DFT results

* monolayer MoS$_2$ with 5.7 S per nm² replaced by O, reaction S(surface) + 1/2 O2(g) → O(surface) + 1/2 S2(g), 1.40 nm^2 surface supercell: RPBE//r2SCAN+rVV10 (remark: not checked against measurements) mean reaction energy (from zero up to this coverage) -0.57 eV
* originally bare (0001) face of alpha-Al$_2$O$_3$ with 7.3 oxygen atoms removed per square nanometer and 2 Cl put in place of each, reaction O(surface) + Cl2(g) → 2 Cl(surface) + 1/2 O2(g), 1.37 nm^2 surface supercell: r2SCAN+rVV10 (remark: not checked against measurements; a rebuilt layer, which a real surface needn't reach) mean reaction energy (from zero up to this coverage) 0.05 eV
* (111)-oriented bixbyite In$_2$O$_3$ with 10.1 oxygen atoms per nm² of its clean surface exchanged for fluorine at 2 F per O, reaction O(surface) + F2(g) → 2 F(surface) + 1/2 O2(g), 1.78 nm^2 surface supercell: HSE06//r2SCAN+rVV10 (remark: not checked against measurements; a rebuilt layer, which a real surface needn't reach) mean reaction energy (from zero up to this coverage) -4.40 eV
* fluorinated w-ZnO(0001) slab (bridging F: 5.6 nm⁻²) with 0.9 HF nm⁻² adsorbed, reaction HF(g) → HF(surface, split or whole), 1.08 nm^2 surface supercell: RPBE//r2SCAN+rVV10 (remark: not checked against measurements; a rebuilt layer, which a real surface needn't reach; the polar slab has an unscreened field) mean reaction energy (from zero up to this coverage) -1.18 eV
* initially unpassivated aluminum (111) surface with hydrogen adsorbed to an areal density of 14.5 atoms/nm², reaction 1/2 H2(g) → H(surface), 0.83 nm^2 surface supercell: r2SCAN+rVV10 (remark: this method missed its lab check; a rebuilt layer, which a real surface needn't reach) mean reaction energy (from zero up to this coverage) 0.07 eV, mean reaction energy (from 10.9 per nm² up to this coverage) 0.06 eV
* TiN(100) surface carrying 8.4 adsorbed chlorine atoms per nm², with no adsorbates beforehand, reaction HCl(g) → Cl(surface) + 1/2 H2(g), 0.71 nm^2 surface supercell: r2SCAN+rVV10 (remark: not checked against measurements) mean reaction energy (from zero up to this coverage) -1.37 eV
* (111)-oriented bixbyite Y$_2$O$_3$ with 1.5 oxygen atoms per nm² of its clean surface exchanged for chlorine at 2 Cl per O, reaction O(surface) + Cl2(g) → 2 Cl(surface) + 1/2 O2(g), 1.94 nm^2 surface supercell: rev-vdW-DF2//r2SCAN+rVV10 (remark: not checked against measurements) mean reaction energy (from zero up to this coverage) -2.73 eV
* initially bare NiAl(110), after adsorbing 1.1 H per nm², reaction H(g) → H(surface), 0.92 nm² cell: r2SCAN+rVV10 (remark: this method missed its lab check) mean reaction energy (from zero up to this coverage) -2.77 eV
* initially bare amorphous InGaZnO4, after adsorbing 12.0 HBr per nm², reaction HBr(g) → HBr(surface, split or whole), 1.16 nm² cell: HSE06//r2SCAN+rVV10 (remark: not checked against measurements; a rebuilt layer, which a real surface needn't reach; one patch of a glass that a learned potential made) mean reaction energy (from zero up to this coverage) -1.42 eV, mean reaction energy (from 7.7 per nm² up to this coverage) -1.08 eV
* initially bare amorphous HfO2, after adsorbing 15.1 HF per nm², reaction HF(g) → HF(surface, split or whole), 1.20 nm² cell: HSE06//r2SCAN+rVV10 (remark: not checked against measurements; a rebuilt layer, which a real surface needn't reach; one patch of a glass that a learned potential made) mean reaction energy (from zero up to this coverage) -1.16 eV, mean reaction energy (from 10.0 per nm² up to this coverage) -0.83 eV
* AlN(10-10), with one NH2 on each top Al and one H on each top N, after replacing 2.2 NH2 per nm² by Cl, reaction NH2(surface) + HCl(g) → Cl(surface) + NH3(g), 0.93 nm^2 surface supercell: RPA@PBEsol//r2SCAN+rVV10 (remark: not checked against measurements) mean reaction energy (from zero up to this coverage) -1.02 eV
* initially bare Ir(111), after adsorbing 1.3 N per nm², reaction N(g) → N(surface), 0.76 nm² cell: rev-vdW-DF2//r2SCAN+rVV10 (remark: r2SCAN+rVV10 missed its lab check) mean reaction energy (from zero up to this coverage) -5.44 eV
* H-terminated Si(110) (one H per top Si atom) with 0.8 HF per nm² adsorbed, reaction HF(g) → HF(surface, split or whole), 1.25 nm^2 surface supercell: RPBE//r2SCAN+rVV10 (remark: r2SCAN+rVV10 missed its lab check on metals; a rebuilt layer, which a real surface needn't reach) mean reaction energy (from zero up to this coverage) -0.40 eV
* hydroxylated anatase TiO$_2$(001) with a terminal OH coverage of 4.7 per nm², in which 1.6 OH per nm² have been replaced by F, reaction OH(surface) + HF(g) → F(surface) + H2O(g), 1.28 nm^2 surface supercell: HSE06//r2SCAN+rVV10 (remark: not checked against measurements; a rebuilt layer, which a real surface needn't reach) mean reaction energy (from zero up to this coverage) -0.47 eV, mean reaction energy (from 0.8 per nm² up to this coverage) -0.45 eV
* initially unpassivated molybdenum (110) surface with nitrogen adsorbed to an areal density of 14.3 atoms/nm², reaction NH3(g) → N(surface) + 3/2 H2(g), 0.84 nm^2 surface supercell: r2SCAN+rVV10 (remark: this method missed its lab check; a rebuilt layer, which a real surface needn't reach) mean reaction energy (from zero up to this coverage) -0.45 eV
* Ge(111) with top-site H termination (one H per top Ge atom) and 4.8 I per nm² substituted for H, reaction H(surface) + HI(g) → I(surface) + H2(g), 1.25 nm^2 surface supercell: rev-vdW-DF2//r2SCAN+rVV10 (remark: r2SCAN+rVV10 missed its lab check on metals) mean reaction energy (from zero up to this coverage) -0.95 eV, mean reaction energy (from 2.4 per nm² up to this coverage) -0.82 eV
* InP(110) surface carrying 16.3 adsorbed fluorine atoms per nm², with no adsorbates beforehand, reaction HF(g) → F(surface) + 1/2 H2(g), 1.47 nm^2 surface supercell: HSE06//r2SCAN+rVV10 (remark: r2SCAN+rVV10 missed its lab check on metals; a rebuilt layer, which a real surface needn't reach) mean reaction energy (from zero up to this coverage) -0.42 eV
* α-cristobalite SiO$_2$(101) featuring 4.9 non-geminal silanols per nm², after F-for-OH exchange of 1.2 per nm², reaction OH(surface) + 1/2 F2(g) → F(surface) + 1/2 O2(g) + 1/2 H2(g), 1.63 nm^2 surface supercell: HSE06//r2SCAN+rVV10 (remark: not checked against measurements) mean reaction energy (from zero up to this coverage) -0.67 eV
* amorphous Si$_3$N$_4$ with NH$_2$ and NH (rearranged, 2.6 NH$_2$/nm² replaced by Br), reaction NH2(surface) + 1/2 Br2(g) → Br(surface) + 1/2 N2(g) + H2(g), 1.16 nm^2 surface supercell: RPBE//r2SCAN+rVV10 (remark: not checked against measurements; its edge-sharing tetrahedra may be unusually reactive; one patch of a glass that a learned potential made) mean reaction energy (from zero up to this coverage) 0.00 eV
* initially unpassivated ruthenium (0001) surface with chlorine adsorbed to an areal density of 7.9 atoms/nm², reaction 1/2 Cl2(g) → Cl(surface), 0.76 nm^2 surface supercell: RPBE//r2SCAN+rVV10 (remark: r2SCAN+rVV10 missed its lab check) mean reaction energy (from zero up to this coverage) -1.67 eV, mean reaction energy (from 5.3 per nm² up to this coverage) -0.91 eV
* initially bare ($\bar{1}$11)-oriented monoclinic ZrO$_2$ with 6.8 × 10¹⁴ S atoms/cm² incorporated in place of O, reaction O(surface) + H2S(g) → S(surface) + H2O(g), 1.33 nm^2 surface supercell: r2SCAN+rVV10 (remark: not checked against measurements) mean reaction energy (from zero up to this coverage) 0.24 eV, mean reaction energy (from 5.3 per nm² up to this coverage) 0.75 eV
* initially unpassivated copper (100) surface with chlorine adsorbed to an areal density of 7.9 atoms/nm², reaction Cl(g) → Cl(surface), 1.01 nm^2 surface supercell: r2SCAN+rVV10 (remark: this method missed its lab check) mean reaction energy (from zero up to this coverage) -3.73 eV
* rearranged, otherwise bare β-Ga$_2$O$_3$(010) slab with H adatoms at an areal density of 7.3 nm⁻², reaction 1/2 H2(g) → H(surface), 1.37 nm^2 surface supercell: r2SCAN+rVV10 (remark: not checked against measurements; a rebuilt layer, which a real surface needn't reach) mean reaction energy (from zero up to this coverage) -0.66 eV, mean reaction energy (from 2.9 per nm² up to this coverage) -0.62 eV
* initially bare Ag(100), after adsorbing 0.8 Br per nm², reaction Br(g) → Br(surface), 1.33 nm² cell: RPBE//r2SCAN+rVV10 (remark: r2SCAN+rVV10 missed its lab check) mean reaction energy (from zero up to this coverage) -2.40 eV